## SnCo2La2Si (P4mm)
PBEsol+SOC results
density of states within about 0.2 eV of the Fermi level: 0.851 states/eV per atom
largest spin moment on one atom: 0.762 μB
largest orbital moment on one atom, in size: 0.051 μB